Simulation summary

Q: What does vdW-DF2 give for a sheet of SiP2 in Pbam (2 layers)?
A: The ionization potential (IP) is 5.34 eV.

Task: estimate the r²SCAN result for CoNiGeSi in P21/m.
Answer: volume per atom 12.5 Å³/atom

Q: What does r²SCAN give for the β-InGaO3 (0 0 1) surface (5.9 Å thick film)?
A: The electron affinity χ is 5.62 eV.

Task: estimate the PBE result for Y-site Ti (Ti_{Y}) in LiYS2 in R-3m (doped with 25% titanium).
Answer: total magnetic moment per cell 1 μB and maximum local spin moment 0.756 μB

Q: What does PBEsol give for SiAs2O7 in P63/m?
A: The ΔHf is -1.44 eV/atom.

Q: What does HSE06@PBE give for the cesium hexafluoroantimonate (11-20) surface in R-3 (7.6 Å thick film)?
A: The calculated Eg (direct) is 8.036 eV.

Task: estimate the RPBE result for a sheet of In2TeS (remark: doubtful: it includes the strain energy of another functional's geometry).
Answer: mixing enthalpy ΔH_mix with respect to InTe and InS in the same 2D structure 11.87 meV atom⁻¹

Q: What does PBE give for a neutral O vacancy (V_{O}) in alumina in R-3 (40-atom cell, O-rich growth conditions) (remark: doubtful: it includes the strain energy of another functional's geometry)?
A: The formation enthalpy is 6.62 eV.

Q: What does r2SCAN+rVV10 give for a 2D sheet of Al2TeSe in R3m (thickness of 2 layers)?
A: The electron affinity χ is 3.87 eV.

Q: What does SevenNet-l3i5 (machine-learned potential) give for a neutral In interstitial in InGaN2 in R3m (28-atom cell, from the pure elements)?
A: The formation enthalpy is 4.91 eV.

Q: What does r²SCAN give for a neutral Ag vacancy (V_{Ag}) in Na3Ag2Cl5 in Immm (simulation box of 30 atoms) (remark: doubtful)?
A: The total magnetic moment per cell is 0.998 μB.

Q: What does PBE give for a neutral Al vacancy (V_{Al}) (site 3 of 4) in Al4HfZrC5 in R3m (simulation box of 33 atoms)?
A: The average outward relaxation of the first-neighbor shell around the defect is 0.037 Å and the maximum host-atom displacement Δr_max is 0.137 Å.

Task: estimate the PBE result for TaWGe2Si2 in C2/m.
Answer: K0 178 GPa

Task: estimate the SevenNet-0 (machine-learned potential) result for the IrPtGe2 (1 0 0) surface in Pmn21 (7.4 Å thick film).
Answer: surface energy 0.99 J/m^2

Q: What does HSE06 give for the Sc2GaAlN4 (1 1 0) surface in P4/mmm (10.8 Å thick film)?
A: The calculated Eg (direct) is 1.532 eV.

Q: What does PBEsol give for Cl-site O (O_{Cl}) in Ba2PCl in R-3m (doped with 25% oxygen)?
A: The lattice parameter a is 4.564 Å, the unit-cell edge length c is 21.96 Å, the average bond length at the dopant site (6 nearest neighbors) is 3.166 Å and the atomic volume change ΔΩ/Ω0 is -3.688 %.